Calculated properties

With r²SCAN+rVV10, we obtain for tetragonal RbMgPS4 (I-4, No. 82) a magnetization M of 0.0 Bohr magnetons per atom.
Calculations on PaFeSb (F-43m) with r2SCAN yield an atomic volume of 21 Å³ per atom.
Calculations on Yb2Hg (Pnma) with r2SCAN yield a formation energy from the elements of -0.5 eV/atom.
With r2SCAN, we obtain for tetragonal LiPd2CuH (P4/mmm, No. 123) a formation energy from the elements of -0.3 eV/atom.
Calculations on tetragonal MgRh4Ir4 (I4/mmm, No. 139) with r2SCAN yield a magnetization M of 0.0 Bohr magnetons per atom.
With r²SCAN+rVV10, we obtain for monoclinic ordered CsSnBr0.5Cl2.5 (Pc, No. 7) a pressure derivative of the average refractive index (dn/dP) of 88.66 10⁻³ per GPa, a maximum stress-optic coefficient of 95.5 per TPa, a maximum acousto-optical figure of merit n⁶p²/(ρv³) for longitudinal sound waves of 379.55 10⁻¹⁵ s³/kg and a maximum Brillouin figure of merit n⁷p²/(ρv) of 1805.3 10⁻⁹ m² s/kg.
With r²SCAN+rVV10, we obtain for K2CuBi (Amm2) a magnetization M of 0.0 Bohr magnetons per atom.
With r²SCAN+rVV10, we obtain for monoclinic BaI4 (C2/m, No. 12) a magnetization M of 0.0 Bohr magnetons per atom.